{"formula": "HfAg8", "sg": "I4/mmm, #139", "xc": "MACE-MPA-0 (machine-learned potential)", "enthalpy of formation [eV per atom]": 0.03}
{"formula": "ScRh2NiB", "sg": "P4/mmm, #123", "case": "neutral Rh vacancy, supercell size: 30 atoms", "xc": "rev-vdW-DF2", "DOS within ~0.4 eV of EF [states/eV per atom]": 0.263}
{"formula": "Mg4In2AsPN8", "sg": "Pm", "xc": "MS-B86bl", "V/N [Å³/atom]": 12.6}
{"formula": "Ac2S2Te", "sg": "P-3m1", "case": "(11-20) surface, 7.3 Å film", "xc": "HISS", "CBM depth below vacuum [eV]": 2.20}
{"formula": "TaRuCu2(100) slab", "sg": "I4/mmm, #139", "case": "3.6 Å thin film", "xc": "GGA-PBEsol", "surface formation energy [J/m^2]": 2.41}
{"formula": "CaCuAl(100) slab", "sg": "I4/mmm, #139", "case": "4.3 Å thin film", "xc": "HSE06 hybrid DFT", "remark": "doubtful: it includes the strain energy of another functional's geometry", "surface formation energy [J/m^2]": 0.95}
{"formula": "YInI6", "sg": "C2, #5", "case": "two-dimensional crystal, 3-layer", "xc": "r2SCAN meta-GGA", "CBM depth below vacuum [eV]": 4.62}
{"formula": "Mg2Zn3Se4Te", "sg": "R3m, #160", "xc": "r²SCAN+D3(BJ)", "calculated largest gap near EF [eV]": 1.168, "calculated energy gap between occupied and unoccupied states [eV]": 1.168}
{"formula": "CuGeNO(010) slab", "sg": "Pmc21, #26", "case": "20.2 Å thin film", "xc": "r2SCAN meta-GGA", "CBM depth below vacuum [eV]": 4.71}
{"formula": "GaAl2P2Sb(010) slab", "sg": "Cm, #8", "case": "10.0 Å thin film", "xc": "HSE12s+SOC", "valence band maximum below the vacuum level [eV]": 5.72}
{"formula": "anticotunnite cesium sulfide(010) slab", "case": "13.2 Å thin film", "xc": "HSE06 hybrid DFT", "CBM depth below vacuum [eV]": 0.94}
{"formula": "TiWCu", "sg": "P4/nmm", "case": "(100) surface, 7.8 Å film", "xc": "vdW-DF", "remark": "doubtful: it includes the strain energy of another functional's geometry", "surface formation energy [J/m^2]": 2.63}
{"formula": "Pd2BiTe3", "sg": "P-3m1, #164", "xc": "TM", "DOS within ~0.4 eV of EF [states/eV per atom]": 0.499}
{"formula": "Ir2CuNi", "sg": "Pmm2, #25", "xc": "DFT-LDA", "remark": "doubtful: it includes the strain energy of another functional's geometry", "enthalpy of mixing ΔH_mix from the Pmmn end members IrNi and IrCu [meV per atom]": 14.20}
{"formula": "MgCu6Zn6(10-11) slab", "sg": "P6/mmm, #191", "case": "11.4 Å thin film", "xc": "BEEF-vdW", "remark": "doubtful: it includes the strain energy of another functional's geometry", "surface formation energy [J/m^2]": 1.10}
{"formula": "Ti2Mo2Rh(110) slab", "sg": "I4/mmm, #139", "case": "8.8 Å thin film", "xc": "PET-OMat-S (machine-learned potential)", "surface formation energy [J/m^2]": 2.30}